Simulation summary

Pd2SnAs (space group P21/c)
functional: r²SCAN
K_0: 114 GPa

Fe4Nb4Si7 (space group I4/mmm, #139)
functional: r²SCAN
K_0: 192 GPa

BiLa3O7 (space group Cmcm, #63)
functional: r²SCAN
K_0: 135 GPa

Pb3La4 (space group I-43d, #220)
functional: r²SCAN+rVV10
K_0: 49 GPa

Fe3B4 (space group Immm, #71)
functional: r²SCAN
K_0: 265 GPa

RhRu3 (space group P63/mmc, #194)
functional: r²SCAN
K_0: 328 GPa

L21 AlHfNi2
functional: r²SCAN
K_0: 174 GPa

CoBa4O6 (space group R-3c, #167)
functional: r²SCAN+rVV10
K_0: 90 GPa